First-principles data

gas-phase reaction Zr(SiMe3)(NMe2)3 → Zr(NMe2)3 + SiMe3
functional: PBE0-D3(BJ)
d_reactant(Zr-Si), leaving ligand: 2.772 Å
total Wiberg-Mayer bond index to the leaving ligand: 0.78
relaxed force constant of the breaking bond: 99 N/m
Σq_Bader over the atoms of the leaving ligand, reactant state: -0.47 e
electronic dissociation energy to unrelaxed fragments: 274 kJ mol⁻¹